Computed values

When Bi2DyTl3S6 [No. 12] is calculated with r²SCAN+rVV10, the electron effective mass along a direction 7° from [10−1] is 0.21 mₑ, the electron effective mass me* along the b direction is 0.35 mₑ and the electron effective mass along a direction 13° from [101] is 0.36 mₑ.
We ran r²SCAN+U+rVV10 on MoTlNaBr6 [No. 163] and found that its conduction-band effective mass parallel to the ab plane is 26 mₑ and its electron effective mass along c is 30 mₑ.
We ran DFT (r2SCAN) on Au5Ni2La4 [No. 10] and found that its ε1 at 633 nm is -2.0 and its dielectric loss factor ε″ at 633 nm wavelength is 14.
When CeCaRbBr6 [No. 163] is calculated with r²SCAN+U, the electric field gradient Vzz at Rb is -0.31 ×10²¹ V/m², the EFG asymmetry parameter η at the Rb site is 0.00, the unsigned quadrupole coupling constant (QCC) of Rb is 0.993 MHz, the highest nuclear quadrupole resonance frequency of rubidium is 0.497 MHz, the electric field gradient Vzz at Ca is 0.009 ×10²¹ V/m² and the EFG asymmetry parameter η at the Ca site is 0.00.
When Tm2LaTl3Se6 [No. 12] is calculated with r²SCAN+rVV10 shifted to the HSE06 gap, the refractive index along the a axis at 589 nm is 2.95, the refractive index nb at 589 nm is 2.95 and the refractive index at 589 nm normal to the ab plane is 3.07.
We ran r²SCAN+rVV10 on AlKSiS4 [No. 82] and found that its unsigned quadrupole coupling constant (QCC) of S is 20.3 MHz and its highest nuclear quadrupole resonance frequency of sulfur is 10.5 MHz.
We ran r²SCAN+U on K(UO2)2(C2O4)2(OH)·2H2O [No. 11] and found that its formation energy relative to the convex hull is 65 meV atom⁻¹ and its density is 3.71 g/cm3.
We ran r²SCAN+rVV10 on the 121Sb Mössbauer spectrum of BiMg5Sb2 [No. 71] and found that its isomer shift (IS) at the Sb site relative to InSb is 0.99 mm/s, its quadrupolar coupling constant at the Sb nucleus is -4.94 mm/s, its electric field gradient Vzz at Sb is 11.3 ×10²¹ V/m² and its EFG asymmetry parameter η at the Sb site is 0.38.